[r2SCAN+rVV10] Y2Pt2Ag (space group Immm): atomic volume = 21.0 Å³/atom
[BLYP] Zn5CdTe5Se (space group Cm, No. 8): harmonic mean of the directional hole effective masses = 0.207 m₀